Calculated properties

1. rhombohedral As4In5Sb (R3m): MACE-MPA-0+D3(BJ) (machine-learned potential) shear modulus (Hill average) 18.20 GPa, Young's modulus (Hill average) 49.02 GPa, elastic constant C11 84.47 GPa, elastic constant C12 40.25 GPa, elastic constant C13 34.85 GPa, elastic constant C33 90.01 GPa
2. tetragonal CoGa5Ti (P4/mmm), -1% uniaxial strain along [001]: PBE volume 15.4 Å³ per atom
3. TaMo5N6 (C2/m), at 6 GPa: PBE volume 10.1 Å³ per atom
4. Pb3SnSe4 (P4/mmm): PBE bulk modulus 46 GPa
5. rhombohedral BaPb3 (R-3m): PET-MAD-S 1.6 (machine-learned potential) volume 34.3 Å³ per atom
6. tetragonal As2BiGa3 (I-4m2), on the lattice of Ga3As2Sb: PET-OMAD-S+D3(BJ) (machine-learned potential) shear modulus (Hill average) 27.29 GPa, Young's modulus (Hill average) 72.43 GPa, elastic constant C11 109.9 GPa, elastic constant C12 39.30 GPa, elastic constant C13 59.39 GPa, elastic constant C33 92.02 GPa
7. MgZnHf2O6 (R3): r2SCAN+rVV10 shear modulus (Hill average) 68.29 GPa, Young's modulus (Hill average) 180.8 GPa, elastic constant C11 314.1 GPa, elastic constant C12 157.8 GPa, elastic constant C13 96.37 GPa
8. orthorhombic iron distannide (Fmmm): PBE longest distance from Sn to its first shell of neighbours 3.481 Å
9. VFePd3Ni3 (P-4m2): PBEsol density 10.06 g/cm³, mean distance to the nearest neighbour 2.568 Å, lattice constant a 3.676 Å, lattice constant c 7.357 Å, mean distance from the V site to its 12 nearest neighbours 2.628 Å
10. orthorhombic As2GaIn2Sb (Imm2): PET-OMat-S (machine-learned potential) (remark: without LO-TO splitting) top optical phonon 231 cm⁻¹
11. monoclinic O8Si3Sn (C2), -3.6% biaxial strain in the (001) plane: PBEsol hole mass (harmonic mean over directions) 3.323 m_e, energy relative to the unstrained cell 5.244 meV/atom, mean in-plane stress, positive in tension -1.194 GPa
12. monoclinic Ga2In4P3Sb3 (Cm): LDA volume 27.2 Å³ per atom
13. orthorhombic As2Ga5PSb2 (Imm2): PBEsol theoretical band gap 0.00 eV
14. orthorhombic Mg5S6Zn (Cmmm): PBEsol density 3.067 g/cm³, mean distance to the nearest neighbour 2.558 Å, lattice constant a 5.156 Å, lattice constant b 15.45 Å, lattice constant c 5.155 Å, mean distance from the S site to its 6 nearest neighbours 2.577 Å
15. monoclinic Si8Ta3Zr (Cm): SevenNet-l3i5 (machine-learned potential) volume 15.5 Å³ per atom
16. Heusler Ni2SnV (Fm-3m): SevenNet-0 (machine-learned potential) elastic constant C11 91.59 GPa, elastic constant C12 136.1 GPa, elastic constant C44 -21.30 GPa